Q: What does TASK on r²SCAN geometries give for 3C-SiC:N (F-43m, 0.926% of C sites, [N] = 4.5×10²⁰ cm⁻³) (neutral dopants in a periodic supercell, undoped r2SCAN lattice parameters, without SOC) (remark: the same calculation in HSE06 missed its lab check)?
A: The calculated bandgap shift of the undoped host with the same number of added electrons and a uniform compensating background is -0.014 eV, the conductivity effective mass of the undoped host with an equal electron concentration in jellium is 0.308 m₀ and the unscreened Drude plasma energy with the dopants replaced by jellium at the same free-electron density is 1.42 eV.

Task: estimate the r²SCAN ΔSCF on HSE06 geometries result for an O atom (bonded to 1 H at 0.96 Å, 1 Al at 1.90 Å and 1 In at 2.26 Å; bonded to the added H; 1.2 Å into the amorphous Al2O3 from the interface) at an O vacancy with added 2 H (charge +2; 0.1 Å into the amorphous Al2O3 from the interface) in a stack of amorphous Al2O3 on amorphous InGaZn4O7 (remark: atoms' shifts narrowly missed their lab check; one small model of the interface; includes a wider rearrangement of the stack; atoms move off their sites).
Answer: O 1s binding energy shift with respect to the same atom without the defect 1.83 eV

Task: estimate the DFT-LDA result for tetragonal Hf0.5Zr0.5O2:Ge (P42/nmc, Ge at 25% of cations) (σ = 0, single SQS configuration, Hf12Zr12Ge8O64) (remark: not checked against measurements; the tetragonal cell is distorted, and is tetragonal only on average; the atoms moved further after the cell was relaxed, which leaves some stress).
Answer: short lattice constant of the pseudocubic cell 4.929 angstrom, second-longest pseudocubic lattice parameter 4.973 angstrom and longest pseudocubic lattice constant 5.189 angstrom

Task: estimate the r2SCAN meta-GGA result for an O atom (bonded to 1 In, 1 Ga and 1 Zn at 1.85 to 2.08 Å) in reduced-density amorphous InGaZnO4 (ρ = 5.24 g cm⁻³) (pristine, quenched model 6) (remark: such values missed their lab check; a learned potential made the glass).
Answer: ¹⁷O quadrupolar coupling constant C_Q 5.05 MHz and quadrupole asymmetry parameter η 0.43

Task: estimate the ωB97M-V//ωB97X-D3(BJ) result for the gas-phase dissociation Ru(NMe2)⁻ → Ru + NMe2⁻ (remark: not checked against measurements; spin-contaminated; an atom's spin-orbit lowering may be too small).
Answer: dissociation energy at 0 K 2.54 eV

Q: What does ωB97M-V//r²SCAN+rVV10 give for TiCl4 adsorbed on fluorinated MgO(111), with 13.1 bridging F per nm² (adsorbed without dissociation, 1.09/nm²) (remark: not checked against measurements)?
A: The adsorption energy (negative if bound) is -0.37 eV.

Q: What does transition-state theory on optB88-vdW//r²SCAN+rVV10 give for the reaction Ru(tmm)(CO)3 → Ru(CO)3* + tmm* (Ru(tmm)(CO)3 = tricarbonyl(trimethylenemethane)ruthenium) on clean tungsten (110) surface (1.13 nm² supercell, gas pressure 10 Pa) (remark: r2SCAN+rVV10 missed its lab check on sticking probabilities; a higher saddle may lie on the way; the adsorbed molecule has a nearly broken bond; with estimated vibrations)?
A: The log10 of the rate constant from the adsorbed state in s⁻¹ at 250 °C is 5.0.

Task: estimate the TASK on r²SCAN geometries result for F-43m SiGe containing 7.3×10²⁰ cm⁻³ of Pb_Si defects (3.12% of Si sites) (chemically ordered alloy, periodic neutral impurities, r2SCAN lattice of the undoped host, spin-orbit coupling neglected) (remark: not checked against measurements).
Answer: doped-to-undoped conduction band velocity ratio at the filling level for one electron per dopant, corrected for supercell band folding 1, spectral weight retained by the unfolded CB at the energy that one electron per dopant would fill it to 90 %, projection of the conduction band onto Pb atoms at the Fermi energy for one electron per dopant atom 2.3 % and fraction of the conduction band on the replaced host atom prior to doping, at the filling level for one electron per dopant 1.5 %

Task: estimate the B3LYP-D4/C-PCM result for the first transition state in the aqueous cleavage of the Si-H bond of Si(OSiH3)3-H (a cluster model of silicon's native oxide) by F⁻ (3 further explicit waters, etchant at 1 mol/L, associative path; at this point: Si-F forms).
Answer: Si-H bond distance (bond to the leaving group) 1.465 angstrom, magnitude of the imaginary wavenumber 82 1/cm, forming Si–F bond distance 2.158 angstrom and attack angle relative to the bond to the leaving group 78 °

Task: estimate the HSE06 hybrid DFT result for V_{C}-V_{Si} in 3C-silicon carbide (3C phase, -1 charge state, spin-1/2 state, near-Cs symmetry).
Answer: N↑ − N↓ summed over all C atoms 0.96 electrons and N↑ − N↓ summed over all Si atoms 0.04 electrons

Q: What does scalar-relativistic LDA give for the P + Zn system (two neutral atoms in free space) (lowest potential curve found, separated-atom asymptote set to zero) (remark: not checked against measurements)?
A: The interaction energy at a separation of 1.8 Å is 0.258 eV, the interaction energy at a separation of 2 Å is -0.677 eV and the interaction energy at a separation of 2.2 Å is -0.743 eV.

Q: What does HSE06 ΔSCF on r²SCAN+rVV10 geometries give for a C atom (in C2H6ClSi; bonded to 3 H and Si; one of 2 alike) of the adsorbed product of the step O-H* + SiMe3Cl → O-SiMe2Cl* + CH4 on amorphous SiO2 with 4.1 OH per nm² (coverage 0.69 per nm²) (remark: its lab check passed, but had no case like this; one small patch, and a learned potential made the glass; the surface is metastable, as it has a lower form; the product may have lower forms)?
A: The C 1s binding energy (referenced to the vacuum level of the adsorbate-free surface, calibrated to one measured line) is 290.20 eV.

Task: estimate the transition-state theory on rev-vdW-DF2//r²SCAN+rVV10 result for the reaction SiH2Cl2(g) → SiHCl2* + H* (dissociative adsorption) at the two atoms of one dimer (bare Si and bare Si) on clean Si(001)-(2×1) under +1.5% biaxial strain (surface cell area 2.44 nm²) (remark: r2SCAN+rVV10 missed its lab check on barriers).
Answer: lg(r/s⁻¹) per free surface site, gas → TS, 1 Torr, 400 °C 2.2, lg(r/s⁻¹) per free surface site, gas → TS, 1 Torr, 600 °C 2.0, lg(r/s⁻¹) per free surface site, gas → TS, 1 Torr, 800 °C 2.0, lg(r/s⁻¹) per free surface site, gas → TS, 1 Torr, 1000 °C 2.0, log10(k/s⁻¹) from the adsorbed state at 400 °C 10.9 and log10(k/s⁻¹) from the adsorbed state at 600 °C 11.2

Task: estimate the ωB97M-V without VV10//ωB97X-D3(BJ) result for gaseous TiF2(NMe2) (name: (dimethylamido)difluorotitanium) (remark: not checked against measurements).
Answer: isotropic static electronic polarizability 10.4 Å3

Q: What does DLPNO-CCSD(T)/CBS//B3LYP-D4 plus ωB97M-V/SMD solvation give for aqueous Si-N scission with HF2⁻ as the etching species (Si(OH)3-NHCH3 cluster for SiCN) (microsolvated by 3 extra waters, 1 mol/L etchant, associative route) (remark: this method missed its lab check; the change with temperature is unreliable; ωB97M-V's Si-N barriers are far below those from measured etch rates)?
A: The base-10 logarithm of the per-bond Eyring rate in s⁻¹ at 80 °C and an etchant concentration of 1 mol L⁻¹ is 6.7.

Q: What does r2SCAN meta-GGA give for Fe_{Zn} in wurtzite zinc oxide (space group P63mc, hexagonal) (net charge: +1, number of unpaired electrons: 5)?
A: The shortest Fe–O distance around Fe (×4) is 1.90 angstrom and the Fe–O stretching force constant for the 4 nearest O neighbors is 10.3 eV/Å².

Q: What does HSE06 on r²SCAN+rVV10 geometries give for planar-constrained hexagonal h-GaN with 8.33% of the cations replaced by Y (epitaxial constraint: wurtzite-phase (0001), biaxial strain +3%, single quasirandom configuration, Ga44Y4N48) (remark: this method missed its lab check)?
A: The calculated bandgap (counting any defect levels) is 2.66 eV.

Q: What does HISS give for C_{i} in beta-silicon nitride (overall spin moment 2 μB when the defect charge is 0, 1 μB when it is -1) (remark: such values missed their lab check)?
A: The vertical PL energy, conduction band electron captured by the defect at q = 0 is 2.21 eV, the vertical electron photoionization energy of the defect in charge state -1 is 5.32 eV, the vertical emission energy for radiative hole capture at charge state -1 is 1.30 eV and the vertical photoionization energy for hole emission from charge state 0 is 4.41 eV.

Q: What does DD-r²SCAN give for Cu_{In} in ZB indium phosphide (lowest-energy structure taken separately for each charge)?
A: The relaxation volume in charge state -2 with the Fermi level at the valence band maximum is -16.9 Å3, the relaxation volume ΔV_rel of the -2 charge state, Fermi energy at the conduction band edge is -45.0 Å3, the gradient of formation energy against tensile biaxial strain, (001) plane, charge -2, p-type limit (E_F at VBM) is 68 meV/% and the dE^f/dε under [110] uniaxial tension, charge state -2, E_F = E_V is 34 meV/%.

Task: estimate the LAK ΔSCF on r²SCAN geometries result for an O atom (bonded to 1 Ti at 1.82 Å and 1 Hf at 1.95 Å with an angle of 119°; 1.9 Å into the monoclinic HfO2(010) from the electrode's outer plane) in a stack of (010)-oriented monoclinic HfO2 between two (001)-oriented TiN electrodes with O added at an areal density of 3.7 nm⁻² (remark: atoms' shifts narrowly missed their lab check; one small model of the interface; the shift's zero is unsure by a few tenths of an eV).
Answer: O 1s binding energy shift relative to the average in monoclinic HfO2(010) at 3 to 5.5 Å from the metal -0.89 eV

Q: What does RPBE//rev-vdW-DF2 give for the reaction Al(Me-amd)(CH3)2* → Al(Me-amd)(CH3)* + CH3* on Rh(111) (Me-amd: N,N'-dimethylacetamidinate) (remark: this method puts whole depositions too far uphill)?
A: The energy of reaction with all species adsorbed separately is -0.21 eV.

Task: estimate the r²SCAN+rVV10 result for one CO2 molecule in organosilicate glass (SiCOH) with one methyl group to three Si (modelled as Si30C10O55H30) (at one cell's lowest site, centred 2.47 Å from the nearest atom of the undisturbed glass, closest contact C to H 2.62 Å, at rest) (remark: the glass is a bond-switching model).
Answer: highest harmonic vibrational wavenumber of the guest in the rigid glass 2410 1/cm, ω_harm of the guest (2nd highest mode, fixed host) 1350 1/cm, 3rd highest harmonic frequency of the guest (host atoms fixed) 640 1/cm, 4th highest harmonic frequency of the guest (host atoms fixed) 630 1/cm, 5th highest harmonic frequency of the guest (host atoms fixed) 120 1/cm and 6th highest harmonic frequency of the guest (host atoms fixed) 100 1/cm

Q: What does r2SCAN meta-GGA give for Ti at the coincidence interface of Ru(0001) with Ti-terminated TiN(111) (substituting on the most open Ru site, one solute atom per 1.01 nm², matched at 16:13 surface cells, rotated by 13.9°, TiN strained by 0.3% and 0.3%) (remark: not checked against measurements; an idealized interface, with no sites tried inside the TiN)?
A: The solute binding energy relative to a substitutional site in bulk Ru, negative if bound is 0.28 eV.

Q: What does r2SCAN meta-GGA give for Zr_{i} in tetragonal dizirconium silicide (space group I4/mcm, tetragonal) (lowest-energy non-dumbbell interstitial found, in an open site)?
A: The defect relaxation volume (96-site supercell) is 25.5 Å3.

Task: estimate the r²SCAN+rVV10 result for single-layer In2S3 with an α-In2Se3-type structure (+4% equibiaxial strain, relaxation seeded with a polar structure, top/bottom metal coordination 6/4) (remark: not checked against measurements).
Answer: a 4.024 angstrom, thickness between the outermost atomic planes 6.15 angstrom, height of the middle anion above the metals' mean 0.403 Å, vertical electric polarisation P_2D (upwards taken as positive) -13.71 pC/m, electrostatic potential step ΔV (upper minus lower vacuum) -1.549 V and mean in-plane 2D stress (positive if tensile) 4.14 N/m

Task: estimate the r²SCAN+rVV10 result for one He atom in non-crystalline Nb2O5 (remark: not checked against measurements; a learned potential made the glass).
Answer: solution energy at the most stable site (relative to the free gas, negative if bound, median of 5 cells) -0.04 eV and solution energy E_sol including ZPE at the lowest-energy site (vs. the free gas, negative = bound, median of 5 cells) -0.01 eV

Q: What does r²SCAN-D4//PBE0-D3(BJ) give for the gas-phase reaction Co(acac)(cod) + H2 → CoH(cod) + Hacac (acac: acetylacetonato, cod: 1,5-cyclooctadiene) (remark: not checked against measurements; the saddle lies below the separated products; a ground state's spin is unsure; oxidative addition wasn't searched)?
A: The single-step enthalpy of the transition state relative to separated reactants at 298 K is 97.6 kJ/mol.

Q: What does RPBE//rev-vdW-DF2 give for Ni(CH2CHCH2) adsorbed on Ni/Si-terminated NiSi(111) (remark: the same calculation in rev-vdW-DF2 missed its lab check)?
A: The formation energy (reference species: Ni(s), CH4(g), H2(g)) is 2.17 eV.

Task: estimate the r²SCAN with HSE06 band edges result for Mo on In's site in bixbyite In2O3 (space group Ia-3) (on the 24d site with 6 O neighbours at a mean 2.19 Å) (remark: a lower state may be missing; a further charge may be stable).
Answer: upper limit of the stable charge-state range 3 e and lowest stable charge state 0.00 e

Q: What does r²SCAN+rVV10//rev-vdW-DF2 give for Al(CH3)2F surface species on a RuAl(100) slab with aluminum termination (remark: the same calculation in rev-vdW-DF2 missed its lab check on binding energies)?
A: The ΔG_ads (harmonic approximation, 200 °C, 10 Pa) is -0.74 eV, the ΔG_ads (harmonic approximation, 300 °C, 10 Pa) is -0.44 eV and the ΔG_ads (harmonic approximation, 400 °C, 10 Pa) is -0.15 eV.

Q: What does ωB97M-V//ωB97X-D3(BJ) give for the vapor-phase conversion of RhCl(CO) into RhH(OH)Cl(CO) via H2O oxidative addition (remark: this method missed its lab check on transition metals' reaction enthalpies)?
A: The ΔH_r(T = 298 K) is 10.7 kJ/mol, the ΔG of reaction at 100 °C and 1 bar is 61.1 kJ/mol, the ΔG of reaction at 200 °C and 1 bar is 74.3 kJ/mol, the ΔG of reaction at 300 °C and 1 bar is 87.3 kJ/mol and the ΔG of reaction at 400 °C and 1 bar is 100.1 kJ/mol.

Task: estimate the r2SCAN meta-GGA result for H at an interstitial site in amorphous In-Zn oxide (In:Zn = 1:1 at. ratio) (structure 5, 162 atoms per cell, E_F = E_C, μ = ½E(H2)) (remark: a learned potential made the glass; not checked against measurements; the trap may ionise in a larger cell).
Answer: formation energy of a hydroxyl with two nearby trapped electrons at the most stable site in charge state -1 0.48 eV